Calculated properties

ωB97M-V//ωB97X-D3(BJ) predicts that gaseous ZnEt(NHMe2) (name: (dimethylamine)(ethyl)zinc) (remark: not checked against measurements) has an adiabatic electron affinity (the anion is in loosely held pieces) of 0.68 eV.
harmonic transition-state theory on optB88-vdW//rev-vdW-DF2 predicts that the surface reaction C2H2* + O* ⟶ CHC* + OH* on the Mo(110) slab (remark: the same calculation in rev-vdW-DF2 missed its lab check on barriers) has a log10 of the forward rate constant in s⁻¹ (200 °C, per site at unit coverages) of -5.0, a log10 of the forward rate constant in s⁻¹ (300 °C, per site at unit coverages) of -1.8, a log10 of the forward rate constant in s⁻¹ (400 °C, per site at unit coverages) of 0.4 and a log10 of the backward rate constant in s⁻¹ (300 °C, per site at unit coverages) of 7.7.
ωB97X-D3(BJ) predicts that gaseous AlCl(OiPr)⁻ (singlet, anion of: chloro(isopropoxo)aluminium) has a Al-Cl distance of 2.337 Å, a Al-O distance of 1.767 Å and a Cl-Al-O angle of 99 degrees.
HSE06 on r²SCAN geometries gives an O atom (bonded to 3 In and 1 Ga; to 2 In and 1 Ga without the defect; 3.05 Å from the defect) at an O vacancy holding one H (charge -1; as H on metal; the missing O was bonded to 3 In; nearest metals In at 1.9 Å, In at 2.0 Å, In at 2.2 Å, Zn at 3.0 Å and In at 3.1 Å) in amorphous InGaZnO4 (remark: such values missed their lab check; a learned potential made the glass; it may ionize in a larger cell; metals trap two of the electrons, and in HSE06 such forms are almost never as stable as charge +1) a quadrupole coupling C_Q of ¹⁷O of 2.69 MHz.